Calculated properties

* Sn6SiO8 (I-4m2), thallium-on-tin substitution (Tl_Sn), 1 in every 12 substituted: r2SCAN meta-GGA a 7.392 Å, c-axis lattice parameter 10.05 Å, average of the 2 shortest interatomic distances from the doping site 2.375 Å, per-atom volume change ΔV/V0 -1.174 %